Q: What does HSE give for rhombohedral Cd2Pd3O8 in R-3m?
A: The calculated Eg^dir is 2.74 eV and the calculated band gap in the presence of spin-orbit coupling is 2.56 eV.

Task: estimate the HSE result for triclinic ICl3 in P-1.
Answer: calculated Eg^dir 2.65 eV, calculated band gap in the presence of spin-orbit coupling 2.57 eV and calculated min. direct gap (incl. SOC) 2.62 eV

Q: What does HSE give for Li2CeBr6 in P-31c?
A: The calculated Eg^dir is 2.64 eV, the calculated band gap in the presence of spin-orbit coupling is 2.41 eV and the calculated min. direct gap (incl. SOC) is 2.41 eV.

Task: estimate the HSE result for rhombohedral CuNO3 in R-3c.
Answer: calculated Eg^dir 1.63 eV and calculated band gap in the presence of spin-orbit coupling 1.56 eV

Task: estimate the HSE result for Ba2CaWN4 in Fddd.
Answer: calculated Eg^dir 2.90 eV, calculated band gap in the presence of spin-orbit coupling 2.87 eV and calculated min. direct gap (incl. SOC) 2.90 eV

Q: What does HSE give for monoclinic TlPaTiO5 in C2/c?
A: The calculated Eg^dir is 4.43 eV, the calculated band gap in the presence of spin-orbit coupling is 4.28 eV and the calculated min. direct gap (incl. SOC) is 4.28 eV.

Task: estimate the HSE result for orthorhombic Ca2MnAlS5 in Cmc21.
Answer: calculated Eg^dir 0.71 eV

Q: What does HSE give for cubic LiAgTe in F-43m?
A: The calculated Eg^dir is 1.11 eV, the calculated band gap in the presence of spin-orbit coupling is 0.86 eV and the calculated min. direct gap (incl. SOC) is 0.86 eV.